Calculated properties

Sn_Ga-F complex near the a-HfO2/a-InGaZnO4 interface, z = 6.2 Å into amorphous InGaZnO4, with z = 0 at interface 1 / HSE06 hybrid DFT (remark: one site in one model; not checked against measurements) / energy to release F to an interstitial site 5.0 Å into amorphous InGaZnO4, Fermi level at the VBM of amorphous InGaZnO4 0.12 eV / F binding energy relative to interstitial F 5.0 Å into a-InGaZnO4, positive if bound, E_F at midgap of a-InGaZnO4 0.12 eV / binding energy versus interstitial F 5.0 Å into amorphous InGaZnO4, positive if bound, n-type limit with E_F at the a-InGaZnO4 CBM 0.12 eV